Simulation summary

Task: estimate the rev-vdW-DF2 result for an ordered monolayer of the alkyne C20H38 (R-C≡CH → RCC* + ½ H2, R = octadecyl) on bare (111)-oriented copper surface (packing density 5.21 molecules/nm², 2 per supercell) (remark: this kind of calculation missed its lab check).
Answer: molecular layer thickness, taken as the vertical distance from the uncoated surface's top atom to the layer's top atom, H not counted 22.0 Å

Q: What does rev-vdW-DF2 give for an ordered monolayer of the alcohol C4H10O (R-OH → RO* + H*, R = butyl, H* on a surface anion) on bare Cu2O(111) (3.23 molecules per nm², 1 per cell) (remark: this kind of calculation missed its lab check; a non-stoichiometric surface may be more stable; protons moved, so the layer isn't quite the equation's product; includes a rearrangement of the surface)?
A: The molecular layer thickness, taken as the vertical distance from the uncoated surface's top atom to the layer's top atom, H not counted is 3.8 Å.

Q: What does rev-vdW-DF2 give for an ordered monolayer of the phosphonic acid C2H7O3P (R-PO(OH)2 → RPO3H* + ½ H2, R = ethyl) on bare (110)-oriented tungsten surface (packing density 4.04 molecules/nm², 2 per supercell) (remark: this kind of calculation missed its lab check)?
A: The molecular layer thickness, taken as the vertical distance from the uncoated surface's top atom to the layer's top atom, H not counted is 5.0 Å.

Task: estimate the rev-vdW-DF2 result for an ordered monolayer of the thiol C12H26S (R-SH → RS* + H*, R = dodecyl, H* on a surface anion) on bare rutile TiO2(110) (packing density 5.23 molecules/nm², 2 per supercell) (remark: this kind of calculation missed its lab check; sensitive to the slab's thickness; not every molecule is bonded to the surface; protons moved, so the layer isn't quite the equation's product).
Answer: molecular layer thickness, taken as the vertical distance from the uncoated surface's top atom to the layer's top atom, H not counted 15.6 Å